Q: What does HSE06 on r²SCAN geometries give for Si (Fd-3m) with Ge on 1.85% of the Si sites (9.2×10²⁰ cm⁻³) (periodic array of neutral dopants, at the undoped r2SCAN lattice, no spin-orbit coupling) (remark: not checked against measurements)?
A: The shift of the valence band edge on doping (aligned at the host's cores) is 0.013 eV, the spectral weight kept by the valence band edge is 100 %, the share of the valence band edge on Ge is 3.2 %, the shift of the conduction band edge on doping (aligned at the host's cores) is 0.005 eV, the spectral weight kept by the conduction band edge is 100 % and the share of the conduction band edge on Ge is 2.1 %.

Q: What does TASK on r²SCAN geometries give for heavily N-doped diamond (Fd-3m, doping concentration 2.8 × 10²¹ cm⁻³, 1.56% of C lattice sites) (neutral dopant in a 3m configuration, repeated periodically, cell clamped at the dopant-free r2SCAN lattice, SO coupling ignored) (remark: not checked against measurements)?
A: The shift of the valence band edge on doping (aligned at the host's cores) is -0.043 eV, the spectral weight kept by the valence band edge is 96 %, the share of the valence band edge on N is 3.7 %, the spin splitting of the valence band edge (minority minus majority) is 0.051 eV, the shift of the conduction band edge on doping (aligned at the host's cores) is -0.097 eV and the spectral weight kept by the conduction band edge is 80 %.

Q: What does r²SCAN give for Tl-doped InGaZnO4 (R3m, 25% of In sites substituted, 3.1×10²¹ cm⁻³) (crystal with separate Ga and Zn layers, neutral dopants in a periodic supercell, undoped r2SCAN lattice parameters, without SOC) (remark: not checked against measurements)?
A: The shift of the valence band edge on doping (aligned at the host's cores) is 0.008 eV, the spectral weight kept by the valence band edge is 99 %, the share of the valence band edge on Tl is 0.5 %, the shift of the conduction band edge on doping (aligned at the host's cores) is -0.249 eV, the spectral weight kept by the conduction band edge is 96 % and the share of the conduction band edge on Tl is 14 %.

Task: estimate the LAK on r²SCAN geometries result for Zn-doped GaN (P63mc, 2.78% of Ga sites substituted, 1.2×10²¹ cm⁻³) (without spin-orbit coupling, periodic arrangement of neutral dopant atoms, undoped bulk r2SCAN cell dimensions) (remark: not checked against measurements).
Answer: shift of the valence band edge on doping (aligned at the host's cores) 0.154 eV, spectral weight kept by the valence band edge 80 %, share of the valence band edge on Zn 6.5 %, shift of the conduction band edge on doping (aligned at the host's cores) 0.064 eV, spectral weight kept by the conduction band edge 100 % and share of the conduction band edge on Zn 0.7 %

Q: What does TASK on r²SCAN geometries give for InGaZnO4 (R3m) with [Sn_Ga] = 7.7×10²⁰ cm⁻³ (6.25% of all Ga sites) (crystal with separate Ga and Zn layers, neutral dopants in a periodic supercell, undoped r2SCAN lattice parameters, without SOC) (remark: not checked against measurements)?
A: The shift of the valence band edge on doping (aligned at the host's cores) is -0.020 eV, the spectral weight kept by the valence band edge is 97 %, the share of the valence band edge on Sn is 0.0 %, the shift of the conduction band edge on doping (aligned at the host's cores) is -0.171 eV, the spectral weight kept by the conduction band edge is 97 % and the share of the conduction band edge on Sn is 4.3 %.

Q: What does LAK on r²SCAN geometries give for thallium-doped germanium (Fd-3m) with a substitutional dopant concentration of 3.4×10²⁰ cm⁻³ (0.781 at.%) (periodic neutral impurities, r2SCAN lattice of the undoped host, spin-orbit coupling neglected, conduction band minimum taken at the L point) (remark: not checked against measurements)?
A: The shift of the valence band edge on doping (aligned at the host's cores) is 0.120 eV, the spectral weight kept by the valence band edge is 87 %, the share of the valence band edge on Tl is 4.0 %, the shift of the conduction band edge on doping (aligned at the host's cores) is 0.023 eV, the spectral weight kept by the conduction band edge is 98 % and the share of the conduction band edge on Tl is 0.2 %.

Q: What does r²SCAN give for heavily N-doped diamond (Fd-3m, doping concentration 1.4 × 10²¹ cm⁻³, 0.781% of C lattice sites) (neutral dopant in a 3m configuration, repeated periodically, cell clamped at the dopant-free r2SCAN lattice, SO coupling ignored) (remark: not checked against measurements)?
A: The shift of the valence band edge on doping (aligned at the host's cores) is -0.010 eV, the spectral weight kept by the valence band edge is 97 %, the share of the valence band edge on N is 2.1 %, the spin splitting of the valence band edge (minority minus majority) is 0.022 eV, the shift of the conduction band edge on doping (aligned at the host's cores) is -0.055 eV and the spectral weight kept by the conduction band edge is 82 %.

Q: What does TASK on r²SCAN geometries give for 4H-SiC (P63mc) with B on 0.781% of the Si sites (3.8×10²⁰ cm⁻³) (periodic array of neutral dopants, site beside 4 C (hexagonal), at the undoped r2SCAN lattice, site symmetry 3m, no spin-orbit coupling) (remark: not checked against measurements; another form is close in energy, and other methods may prefer it)?
A: The shift of the valence band edge on doping (aligned at the host's cores) is 0.086 eV, the spectral weight kept by the valence band edge is 83 %, the share of the valence band edge on B is 1.0 %, the shift of the conduction band edge on doping (aligned at the host's cores) is 0.027 eV, the spectral weight kept by the conduction band edge is 99 % and the share of the conduction band edge on B is 0.1 %.

Q: What does LAK on r²SCAN+rVV10 geometries give for P-substituted 2H-WS2 (P63/mmc, 1.56% of S replaced, N_P = 5.7×10²⁰ cm⁻³) (neutral dopants periodically arranged in the layered bulk, cell fixed to the undoped r2SCAN+rVV10 one, spin-orbit interaction omitted) (remark: not checked against measurements)?
A: The shift of the valence band edge on doping (aligned at the host's cores) is 0.077 eV, the spectral weight kept by the valence band edge is 96 %, the share of the valence band edge on P is 2.3 %, the shift of the conduction band edge on doping (aligned at the host's cores) is 0.022 eV, the spectral weight kept by the conduction band edge is 98 % and the share of the conduction band edge on P is 0.2 %.

Q: What does r²SCAN give for Al-doped ZnO (P63mc, 2.78% of Zn sites substituted, 1.2×10²¹ cm⁻³) (without spin-orbit coupling, periodic arrangement of neutral dopant atoms, undoped bulk r2SCAN cell dimensions) (remark: not checked against measurements)?
A: The shift of the valence band edge on doping (aligned at the host's cores) is -0.036 eV, the spectral weight kept by the valence band edge is 89 %, the share of the valence band edge on Al is 0.0 %, the shift of the conduction band edge on doping (aligned at the host's cores) is -0.050 eV, the spectral weight kept by the conduction band edge is 100 % and the share of the conduction band edge on Al is 0.9 %.

Task: estimate the HSE06 on r²SCAN geometries result for heavily Sb-doped Si3Ge (P-4m2) with 2.08% substitution on the Si sublattice (7.5×10²⁰ cm⁻³) (ordered alloy, periodic array of neutral dopants, site beside 2 Si and 2 Ge, at the undoped r2SCAN lattice, site symmetry mm2, no spin-orbit coupling) (remark: not checked against measurements; another form is close in energy, and other methods may prefer it).
Answer: shift of the valence band edge on doping (aligned at the host's cores) -0.040 eV, spectral weight kept by the valence band edge 99 %, share of the valence band edge on Sb 2.9 %, shift of the conduction band edge on doping (aligned at the host's cores) -0.086 eV, spectral weight kept by the conduction band edge 99 % and share of the conduction band edge on Sb 3.5 %

Task: estimate the LAK on r²SCAN geometries result for InAs (F-43m) at 6.25% Al occupancy of the In site (1.1×10²¹ Al atoms per cm³) (neutral dopant repeated periodically, cell clamped at the dopant-free r2SCAN+rVV10 lattice, SO coupling ignored) (remark: not checked against measurements).
Answer: shift of the valence band edge on doping (aligned at the host's cores) -0.037 eV, spectral weight kept by the valence band edge 97 %, share of the valence band edge on Al 0.6 %, shift of the conduction band edge on doping (aligned at the host's cores) 0.013 eV, spectral weight kept by the conduction band edge 100 % and share of the conduction band edge on Al 2.1 %

Task: estimate the TASK on r²SCAN geometries result for heavily doped InAs (F-43m) with 3.7% substitution of In by Cd ([Cd] = 6.6×10²⁰ cm⁻³) (neutral dopant repeated periodically, cell clamped at the dopant-free r2SCAN+rVV10 lattice, SO coupling ignored) (remark: not checked against measurements).
Answer: shift of the valence band edge on doping (aligned at the host's cores) 0.092 eV, spectral weight kept by the valence band edge 96 %, share of the valence band edge on Cd 2.7 %, shift of the conduction band edge on doping (aligned at the host's cores) 0.078 eV, spectral weight kept by the conduction band edge 98 % and share of the conduction band edge on Cd 1.2 %

Q: What does TASK on r²SCAN+rVV10 geometries give for 2H-WSe2 (P63/mmc) with Ta on 2% of the W sites (3.2×10²⁰ cm⁻³) (bulk layered crystal, periodic array of neutral dopants, at the undoped r2SCAN+rVV10 lattice, no spin-orbit coupling) (remark: not checked against measurements)?
A: The shift of the valence band edge on doping (aligned at the host's cores) is 0.049 eV, the spectral weight kept by the valence band edge is 96 %, the share of the valence band edge on Ta is 2.6 %, the shift of the conduction band edge on doping (aligned at the host's cores) is 0.017 eV, the spectral weight kept by the conduction band edge is 99 % and the share of the conduction band edge on Ta is 0.3 %.

Q: What does LAK on r²SCAN geometries give for SnO2 (P42/mnm) with H on 1.56% of the O sites (8.6×10²⁰ cm⁻³) (periodic array of neutral dopants, at the undoped r2SCAN lattice, no spin-orbit coupling) (remark: not checked against measurements)?
A: The shift of the valence band edge on doping (aligned at the host's cores) is -0.032 eV, the spectral weight kept by the valence band edge is 96 %, the share of the valence band edge on H is 0.0 %, the shift of the conduction band edge on doping (aligned at the host's cores) is 0.146 eV, the spectral weight kept by the conduction band edge is 96 % and the share of the conduction band edge on H is 1.4 %.

Q: What does TASK on r²SCAN geometries give for Se-doped ZnO (P63mc, 2.78% of O sites substituted, 1.2×10²¹ cm⁻³) (without spin-orbit coupling, periodic arrangement of neutral dopant atoms, undoped bulk r2SCAN cell dimensions) (remark: not checked against measurements)?
A: The shift of the valence band edge on doping (aligned at the host's cores) is 0.218 eV, the spectral weight kept by the valence band edge is 54 %, the share of the valence band edge on Se is 17 %, the shift of the conduction band edge on doping (aligned at the host's cores) is 0.084 eV, the spectral weight kept by the conduction band edge is 97 % and the share of the conduction band edge on Se is 1.3 %.

Q: What does LAK on r²SCAN geometries give for heavily doped InAs (F-43m) with 3.7% substitution of In by Ge ([Ge] = 6.6×10²⁰ cm⁻³) (neutral dopant repeated periodically, cell clamped at the dopant-free r2SCAN+rVV10 lattice, SO coupling ignored) (remark: not checked against measurements; its carriers are neither clearly free nor bound)?
A: The shift of the valence band edge on doping (aligned at the host's cores) is -0.035 eV, the spectral weight kept by the valence band edge is 98 % and the share of the valence band edge on Ge is 0.3 %.

Q: What does HSE06 on r²SCAN geometries give for Sb-doped β-Ga2O3 (C2/m, 4.17% of Ga sites substituted, 1.6×10²¹ cm⁻³) (periodic neutral impurity centers of C1h symmetry, 6 O in the first coordination shell, pristine r2SCAN lattice vectors, non-SOC calculation) (remark: not checked against measurements; another form is close in energy, and other methods may prefer it)?
A: The shift of the valence band edge on doping (aligned at the host's cores) is -0.023 eV, the spectral weight kept by the valence band edge is 94 % and the share of the valence band edge on Sb is 0.3 %.

Q: What does LAK on r²SCAN geometries give for heavily doped GaAs (F-43m) with 1.56% substitution of Ga by Mg ([Mg] = 3.4×10²⁰ cm⁻³) (without spin-orbit coupling, periodic arrangement of neutral dopant atoms, undoped bulk r2SCAN cell dimensions) (remark: not checked against measurements)?
A: The shift of the valence band edge on doping (aligned at the host's cores) is 0.037 eV, the spectral weight kept by the valence band edge is 97 %, the share of the valence band edge on Mg is 0.3 %, the shift of the conduction band edge on doping (aligned at the host's cores) is 0.033 eV, the spectral weight kept by the conduction band edge is 96 % and the share of the conduction band edge on Mg is 0.0 %.

Q: What does LAK on r²SCAN geometries give for InP (F-43m) at 6.25% Se occupancy of the P site (1.2×10²¹ Se atoms per cm³) (neutral dopant repeated periodically, cell clamped at the dopant-free r2SCAN+rVV10 lattice, SO coupling ignored) (remark: not checked against measurements)?
A: The shift of the valence band edge on doping (aligned at the host's cores) is -0.109 eV, the spectral weight kept by the valence band edge is 98 %, the share of the valence band edge on Se is 3.0 %, the shift of the conduction band edge on doping (aligned at the host's cores) is -0.148 eV, the spectral weight kept by the conduction band edge is 98 % and the share of the conduction band edge on Se is 3.0 %.

Q: What does LAK on r²SCAN geometries give for Sn-doped InGaZnO4 (R3m, 25% of In sites substituted, 3.1×10²¹ cm⁻³) (crystal with separate Ga and Zn layers, neutral dopants in a periodic supercell, undoped r2SCAN lattice parameters, without SOC) (remark: not checked against measurements)?
A: The shift of the valence band edge on doping (aligned at the host's cores) is 0.019 eV, the spectral weight kept by the valence band edge is 99 %, the share of the valence band edge on Sn is 0.0 %, the shift of the conduction band edge on doping (aligned at the host's cores) is -0.259 eV, the spectral weight kept by the conduction band edge is 97 % and the share of the conduction band edge on Sn is 9.2 %.

Task: estimate the TASK on r²SCAN geometries result for heavily tin-doped silicon (Fd-3m, 3.12% of sites substituted, 1.5×10²¹ cm⁻³) (without spin-orbit coupling, periodic arrangement of neutral dopant atoms, undoped bulk r2SCAN cell dimensions) (remark: not checked against measurements).
Answer: shift of the valence band edge on doping (aligned at the host's cores) 0.071 eV, spectral weight kept by the valence band edge 96 %, share of the valence band edge on Sn 7.9 %, shift of the conduction band edge on doping (aligned at the host's cores) 0.000 eV, spectral weight kept by the conduction band edge 98 % and share of the conduction band edge on Sn 4.7 %

Q: What does r²SCAN give for InAs (F-43m) with Zn on 3.12% of the In sites (5.6×10²⁰ cm⁻³) (periodic array of neutral dopants, at the undoped r2SCAN+rVV10 lattice, no spin-orbit coupling) (remark: not checked against measurements)?
A: The shift of the valence band edge on doping (aligned at the host's cores) is 0.049 eV, the spectral weight kept by the valence band edge is 99 %, the share of the valence band edge on Zn is 1.2 %, the shift of the conduction band edge on doping (aligned at the host's cores) is 0.054 eV, the spectral weight kept by the conduction band edge is 100 % and the share of the conduction band edge on Zn is 1.2 %.

Task: estimate the r²SCAN result for β-Ga2O3 (C2/m) with Mo on 1.67% of the Ga sites (6.3×10²⁰ cm⁻³) (periodic array of neutral dopants, site beside 6 O, at the undoped r2SCAN lattice, no spin-orbit coupling) (remark: not checked against measurements).
Answer: shift of the valence band edge on doping (aligned at the host's cores) -0.013 eV, spectral weight kept by the valence band edge 99 %, share of the valence band edge on Mo 0.0 %, spin splitting of the valence band edge (minority minus majority) 0.009 eV, shift of the conduction band edge on doping (aligned at the host's cores) 0.055 eV and spectral weight kept by the conduction band edge 97 %

Task: estimate the LAK on r²SCAN geometries result for diamond-structure Si (Fd-3m) in which Bi replaces 0.781% of the atoms (N_Bi = 3.9×10²⁰ cm⁻³) (without spin-orbit coupling, periodic arrangement of neutral dopant atoms, undoped bulk r2SCAN cell dimensions) (remark: not checked against measurements).
Answer: shift of the valence band edge on doping (aligned at the host's cores) -0.011 eV, spectral weight kept by the valence band edge 99 %, share of the valence band edge on Bi 1.6 %, shift of the conduction band edge on doping (aligned at the host's cores) -0.051 eV, spectral weight kept by the conduction band edge 92 % and share of the conduction band edge on Bi 4.2 %

Task: estimate the r²SCAN result for GaAs (F-43m) at 6.25% Zn occupancy of the Ga site (1.4×10²¹ Zn atoms per cm³) (without spin-orbit coupling, periodic arrangement of neutral dopant atoms, undoped bulk r2SCAN cell dimensions) (remark: not checked against measurements).
Answer: shift of the valence band edge on doping (aligned at the host's cores) 0.127 eV, spectral weight kept by the valence band edge 97 %, share of the valence band edge on Zn 3.1 %, shift of the conduction band edge on doping (aligned at the host's cores) 0.129 eV, spectral weight kept by the conduction band edge 97 % and share of the conduction band edge on Zn 1.6 %

Task: estimate the HSE06 on r²SCAN geometries result for InAs (F-43m) at 6.25% Zn occupancy of the In site (1.1×10²¹ Zn atoms per cm³) (neutral dopant repeated periodically, cell clamped at the dopant-free r2SCAN+rVV10 lattice, SO coupling ignored) (remark: not checked against measurements).
Answer: shift of the valence band edge on doping (aligned at the host's cores) 0.108 eV, spectral weight kept by the valence band edge 99 %, share of the valence band edge on Zn 2.0 %, shift of the conduction band edge on doping (aligned at the host's cores) 0.094 eV, spectral weight kept by the conduction band edge 100 % and share of the conduction band edge on Zn 2.7 %

Task: estimate the TASK on r²SCAN geometries result for ZnO (P63mc) with B on 6.25% of the Zn sites (2.6×10²¹ cm⁻³) (periodic array of neutral dopants, at the undoped r2SCAN lattice, no spin-orbit coupling) (remark: not checked against measurements).
Answer: shift of the valence band edge on doping (aligned at the host's cores) -0.077 eV, spectral weight kept by the valence band edge 71 %, share of the valence band edge on B 0.0 %, shift of the conduction band edge on doping (aligned at the host's cores) -0.390 eV, spectral weight kept by the conduction band edge 87 % and share of the conduction band edge on B 3.1 %

Q: What does TASK on r²SCAN geometries give for InGaZnO4 (R3m) with [F_O] = 7.7×10²⁰ cm⁻³ (1.56% of all O sites) (crystal with Ga and Zn in separate layers, periodic array of neutral dopants, site beside 1 Ga and 3 Zn, at the undoped r2SCAN lattice, site symmetry 3m, no spin-orbit coupling) (remark: not checked against measurements; another form is close in energy, and other methods may prefer it)?
A: The shift of the valence band edge on doping (aligned at the host's cores) is -0.054 eV, the spectral weight kept by the valence band edge is 90 %, the share of the valence band edge on F is 0.1 %, the shift of the conduction band edge on doping (aligned at the host's cores) is -0.072 eV, the spectral weight kept by the conduction band edge is 99 % and the share of the conduction band edge on F is 0.2 %.

Q: What does HSE06 on r²SCAN geometries give for GaAs (F-43m) with Be on 3.12% of the Ga sites (6.9×10²⁰ cm⁻³) (periodic array of neutral dopants, at the undoped r2SCAN lattice, no spin-orbit coupling) (remark: not checked against measurements)?
A: The shift of the valence band edge on doping (aligned at the host's cores) is 0.069 eV, the spectral weight kept by the valence band edge is 99 %, the share of the valence band edge on Be is 0.5 %, the shift of the conduction band edge on doping (aligned at the host's cores) is 0.072 eV, the spectral weight kept by the conduction band edge is 98 % and the share of the conduction band edge on Be is 0.5 %.

Q: What does LAK on r²SCAN geometries give for InGaZnO4 (R3m) with Ti on 25% of the In sites (3.1×10²¹ cm⁻³) (crystal with Ga and Zn in separate layers, periodic array of neutral dopants, at the undoped r2SCAN lattice, no spin-orbit coupling) (remark: not checked against measurements; dopant states pin the Fermi level, so the carrier count is an estimate)?
A: The shift of the valence band edge on doping (aligned at the host's cores) is 0.017 eV, the spectral weight kept by the valence band edge is 98 %, the share of the valence band edge on Ti is 0.1 %, the spin splitting of the valence band edge (minority minus majority) is 0.000 eV, the shift of the conduction band edge on doping (aligned at the host's cores) is 0.233 eV and the spectral weight kept by the conduction band edge is 88 %.

Q: What does TASK on r²SCAN geometries give for 4H-SiC (P63mc) at a substitutional Bi doping level of 7.6×10²⁰/cm³ (1.56% of Si lattice sites) (ordered neutral k-site dopants, 4 C neighbors, undoped-host lattice (r2SCAN), site sym. 3m, w/o SOC) (remark: not checked against measurements; another form is close in energy, and other methods may prefer it)?
A: The shift of the valence band edge on doping (aligned at the host's cores) is -0.010 eV, the spectral weight kept by the valence band edge is 97 %, the share of the valence band edge on Bi is 0.9 %, the shift of the conduction band edge on doping (aligned at the host's cores) is -0.015 eV, the spectral weight kept by the conduction band edge is 85 % and the share of the conduction band edge on Bi is 2.7 %.